First-principles data

Task: estimate the optB88-vdW//rev-vdW-DF2 result for the fragmentation of Si(CH3)2(OC(CH3)(CHC(CH3)(O))) adsorbed on Ru(0001) into the surface species Si(CH3)2 and 2,4-pentanedionate (acac: acetylacetonate) (remark: the same calculation in rev-vdW-DF2 missed its lab check).
Answer: activation barrier from the adsorbed reactant 0.47 eV

Q: What does optB88-vdW//rev-vdW-DF2 give for the dissociation of adsorbed CHNH2 into adsorbed CHNH and H on Rh(111) (remark: the same calculation in rev-vdW-DF2 missed its lab check)?
A: The activation barrier from the adsorbed reactant is 1.04 eV.

Task: estimate the RPBE//rev-vdW-DF2 result for the dissociation of adsorbed CH2OH into adsorbed HCHO and H on Mo(111).
Answer: activation barrier from the adsorbed reactant 0.50 eV

Task: estimate the optB88-vdW//rev-vdW-DF2 result for Cl atom transfer from adsorbed SiClCH3 to the Si-terminated CoSi2(111) surface, leaving SiCH3* (remark: the same calculation in rev-vdW-DF2 missed its lab check).
Answer: activation barrier from the adsorbed reactant 0.72 eV

Task: estimate the RPBE//rev-vdW-DF2 result for the reaction Mo(NH2)Cl2* → Mo(NH)Cl2* + H* on Mo/N-terminated β-Mo2N(001).
Answer: activation barrier from the adsorbed reactant 1.62 eV

Q: What does RPBE//rev-vdW-DF2 give for COOH(a) → CO(a) + OH(a), TiN(100), N/Ti termination (remark: the saddle is mainly another motion than the bond's breaking)?
A: The activation barrier from the adsorbed reactant is 0.44 eV.

Q: What does optB88-vdW//rev-vdW-DF2 give for the decomposition of chemisorbed or physisorbed SiClI2 to surface-bound SiClI and I on Ni/Si-terminated NiSi(111) (remark: the same calculation in rev-vdW-DF2 missed its lab check)?
A: The activation barrier from the adsorbed reactant is 0.05 eV.

Task: estimate the r2SCAN+rVV10//rev-vdW-DF2 result for CH3OH(a) → CH3(a) + OH(a), CoSi(100), Co/Si termination (remark: the same calculation in rev-vdW-DF2 missed its lab check; the energy of spin polarization is rev-vdW-DF2's; the slab's lower magnetic state isn't used).
Answer: activation barrier from the adsorbed reactant 1.62 eV and energy of the transition state relative to the gas-phase reactant 0.62 eV

Q: What does rev-vdW-DF2 give for the reaction Zn(dmap)* → Zn* + dmap* on Ni(111) (dmap: 1-dimethylamino-2-propoxide) (remark: this method missed its lab check)?
A: The activation barrier from the adsorbed reactant is 0.62 eV.

Q: What does r2SCAN+rVV10//rev-vdW-DF2 give for the reaction SiHN(C(CH3)(NCH(CH3)2))(CH(CH3)2)* → iPr-amd* + SiH* on Cu(111) (iPr-amd: N,N'-diisopropylacetamidinate) (remark: the same calculation in rev-vdW-DF2 missed its lab check)?
A: The activation barrier from the adsorbed reactant is 0.52 eV.

Task: estimate the r2SCAN+rVV10//rev-vdW-DF2 result for the reaction Ir(EtCp)(cod)* → Ir(cyclo[CCH2CH2CHCHCH2CH2CH])(EtCp)* + H* on Ir(111) precovered with 3.7 NH per nm² (1.61 nm² cell, cod: 1,5-cyclooctadiene) (remark: the same calculation in rev-vdW-DF2 missed its lab check on clean surfaces' barriers; the search may have missed a lower arrangement of the layer).
Answer: activation barrier from the adsorbed reactant 0.53 eV

Q: What does optB88-vdW//rev-vdW-DF2 give for decomposition of surface-bound SiHCl2 to SiHCl* and Cl* on Ru/Si-terminated CsCl-type RuSi (110) (remark: the same calculation in rev-vdW-DF2 missed its lab check)?
A: The activation barrier from the adsorbed reactant is 0.79 eV.